Computed values

r2SCAN run on tetragonal GeScSbSe₂Te₂ in I-4m2, -2.4% axial strain in the [001] direction finished: avg. transverse strain εT = 0.207 %
PBE run on trigonal AlIn₂P₃ in P3m1, +1.6% axial strain in the [0001] direction finished: avg. transverse strain εT = -0.337 %
PBE+D3(BJ) run on trigonal GaIn₃Te₂Se₂ in P3m1, -1.5% axial strain in the [1-100] direction finished: avg. transverse strain εT = 0.398 %
PBEsol run on tetragonal HfO₂, +1% axial strain in the [001] direction finished: avg. transverse strain εT = -0.107 %
PBE run on rhombohedral ZnMgO₂ in R-3m, +2.4% axial strain in the [0001] direction finished: avg. transverse strain εT = -0.495 %
r2SCAN run on hcp Y in P6₃/mmc, +0.75% axial strain in the [11-20] direction finished: avg. transverse strain εT = -0.188 %
PBEsol run on tetragonal Sn₂LaKO₆ in P4/mmm, -3% axial strain in the [001] direction finished: avg. transverse strain εT = 0.773 %
r2SCAN run on trigonal Mo₃WN₄ in P-3m1, -0.75% axial strain in the [0001] direction finished: avg. transverse strain εT = 0.193 %
PBEsol run on tetragonal Cd₆Ca₂SiGe in P4mm, -2.4% axial strain in the [001] direction finished: avg. transverse strain εT = 0.864 %
r2SCAN run on tetragonal VTiBa₂O₆ in P4/mmm, +1% axial strain in the [001] direction finished: avg. transverse strain εT = -0.299 %
PBEsol run on hexagonal Cu₉Ni in P-6m2, +1% axial strain in the [11-20] direction finished: avg. transverse strain εT = -0.293 %
PBEsol run on trigonal Cd₈S₃Te₅ in P3m1, +1% axial strain in the [0001] direction finished: avg. transverse strain εT = -0.313 %
rev-vdW-DF2 run on trigonal MoWSeSTe₂ in P3m1, -1.6% axial strain in the [11-20] direction finished: avg. transverse strain εT = 0.290 %
PBE+D3(BJ) run on rhombohedral BiSbTe₃ in R3m, -0.75% axial strain in the [1-100] direction finished: avg. transverse strain εT = 0.253 %
r2SCAN run on tetragonal W₃Ta₃N₄ in P4mm, +0.5% axial strain in the [110] direction finished: avg. transverse strain εT = -0.120 %
PBEsol run on MgAlCH in P4/mmm, -0.75% uniaxial strain along [110] finished: avg. transverse strain εT = 0.234 %